clean GaN(0001)-2×2 with Ga adatoms, reaction NH2N(CH3)2(g) → NH2* + N(CH3)2* (dissociative adsorption; NH2 goes to the Ga rest atom and N(CH3)2 to the Ga adatom) at an adatom and the nearest rest atom (bare Ga and bare Ga), 1.05 nm² cell / r2SCAN+rVV10 / newly formed N-Ga bond length in the product (shorter of two): 1.85 Å / N–Ga bond distance in the final state (FS) for the longer of the two new bonds: 1.95 Å